Computed values

Crystal  Symmetry  Theory  Bulk modulus [GPa]
MnNiRhGa  F4̄3m  r²SCAN  183
Ta₃Fe₈Pt  R3m  r²SCAN  199
Mg₈CuGa₂  C2/m  r²SCAN  49
K₂Ti₄O₉  C2/m  r²SCAN  78
CaTeO4  I41/a  r²SCAN  86
SrMg2VF8  Cmmm  r2SCAN+U  89
Bi₂PdO₄  P4/ncc  r²SCAN  55
Ni₈Au  I4/mmm  r²SCAN  206
LuScO₃  Pnma  r²SCAN  182
GeSi15  P-1  r²SCAN  95
Tb₃NiSi₂  Pnma  r²SCAN  83
HfTaN₂  Pbcm  r²SCAN  312
ErAgSn  P6₃mc  r²SCAN  81
C2H6O6Zn  P21/c  r2SCAN+rVV10  32
Fe₄CoIrSi₂  P4̄m2  r²SCAN  227
AuSc₃O₆  P1̄  r²SCAN  181
double perovskite Y₂NiRuO₆  -  r2SCAN+U  189
CaMg  Pm3̄m  r²SCAN  27
La₅Ir₁₉P₁₂  P6̄2m  r²SCAN  217
Ag2Al2Se3S  C2  r²SCAN  57
MnPd₂Cu  I4/mmm  r²SCAN  155
Ni₃Rh₂Ir₂  C2/m  r²SCAN  266
Sr3In2As4  C2/c  r2SCAN+rVV10  46
Y₄CuIn₃  P4/mmm  r²SCAN  65